Computed values

With PBEsol on rescaled r2SCAN geometries, we obtain for decohesion at a (10-10) layer of molybdenum atoms substituting for tantalum in tantalum nitride (P-6m2) (WC-type lattice, Mo density 2.95 nm⁻² or 1 in 4 primitive plane cells, charge-neutral cell, cut between atomic layers 1.70 Å apart, exposing N on one side and Ta on the other) (remark: not checked against measurements; may be of another magnetic state; the clean faces are a reconstruction, which may need heat to form) a change in the relaxed work of separation per Mo atom (its segregation energy from the crystal to the new surface, negative if it embrittles) of 0.01 eV, a relative change in the relaxed work of separation (from the pure crystal's) of 0.1 % and a relaxed work of separation (both faces together) of 4.20 J/m².